Simulation summary

thortveitite (scandium disilicate) in C2/m, lead atom occupying a silicon lattice site, 1-in-6 replacement by vdW-DF2 -> energy of substitution 7.16 eV
SrIrIn4 in Pmma, Pb substituting for In (next to 2 Ir), 1 in 16 by DFT-r2SCAN -> energy of substitution 0.83 eV
Hf₃Ta₄NbC₈ in P2/m, silicon atom occupying a carbon lattice site (next to 3 Hf, 1 Nb and 2 Ta), 1-in-16 replacement by PET-OMat-S (machine-learned potential) -> energy of substitution 3.53 eV
In₅Ga₂As₇ in P1, germanium atom occupying an arsenic lattice site (site 7 of 7), 1-in-14 replacement by N12 -> energy of substitution 1.21 eV
D03 Cu₃Al, scandium atom occupying an aluminum lattice site, 1-in-8 replacement by PET-OMat-S (machine-learned potential) -> energy of substitution 0.46 eV
RhGaSe₃, zinc atom occupying a gallium lattice site in a sheet, 1-in-4 replacement by DFT-r2SCAN -> energy of substitution 0.82 eV
τ-manganese aluminum in P4/mmm, chromium atom occupying an aluminum lattice site, 1-in-16 replacement by DFT-PBEsol (remark: doubtful) -> energy of substitution 0.79 eV
Ti₃Al₇ in P1̄, gallium atom occupying an aluminum lattice site (site 3 of 4), 1-in-21 replacement by r2SCAN+SOC (remark: doubtful: it includes the strain energy of another functional's geometry) -> energy of substitution -0.02 eV
D022 niobium trialuminide in I4/mmm, beryllium atom occupying an aluminum lattice site (site 2 of 2), 1-in-27 replacement by MACE-MPA-0 (machine-learned potential) -> energy of substitution 0.79 eV
Pd₂Sn₃ in P6₃/mmc, indium atom occupying a palladium lattice site, 1-in-12 replacement by mBEEF (remark: doubtful: it includes the strain energy of another functional's geometry) -> energy of substitution 1.78 eV
Heusler Co₂MnGa, antimony atom occupying a manganese lattice site, 1-in-8 replacement by DFT-r2SCAN -> energy of substitution 1.19 eV
FeSi-type RuSi in P213, Co substituting for Si, 1 in 16 by DFT-PBEsol (remark: doubtful) -> energy of substitution 2.50 eV